Calculated properties

With optB88-vdW, we obtain for Pt2Pd3Ge2Sn3 (space group P3m1) a density of electronic states g(E) within roughly 0.2 eV on either side of the Fermi level of 0.460 states/eV per atom.
Calculations on PtCuAl₃ (space group P3m1, No. 156) (biaxial ε_∥ = +1%, (0001) plane) with r²SCAN yield a density of electronic states g(E) within roughly 0.2 eV on either side of the Fermi level of 0.176 states/eV per atom, a strain energy per atom of 2.728 meV/atom and a half-trace of the in-plane stress tensor (compression negative) of 2.833 GPa.
Calculations on InGaNSb (space group P222₁, No. 17) with PBE yield a density of electronic states g(E) within roughly 0.2 eV on either side of the Fermi level of 0.381 states/eV per atom.
With PBE, we obtain for β′-AgZn (space group Pm-3m) (+2% biaxial strain in the (001) plane, other dimensions held) a density of electronic states g(E) within roughly 0.2 eV on either side of the Fermi level of 0.256 states/eV per atom, a mean Fermi velocity ⟨v_F⟩ of 13.92 10⁵ m/s, a strain energy per atom of 6.169 meV/atom and a half-trace of the in-plane stress tensor (compression negative) of 3.477 GPa.